[r2SCAN] 4H-SiC (P63mc), Cl on C's site next to interstitial H, 4H polytype, charge +1, C1 symmetry, atom: the defect's H, with 1 Si as neighbours: Einstein wavenumber ν̃_E in the stiffest direction with the remaining atoms held fixed = 2285 cm⁻¹, Einstein-oscillator wavenumber ν̃_E for one atom vibrating along its second-stiffest axis in an otherwise rigid lattice = 1371 cm⁻¹, Einstein wavenumber along the softest principal axis (all other atoms fixed) = 1275 cm⁻¹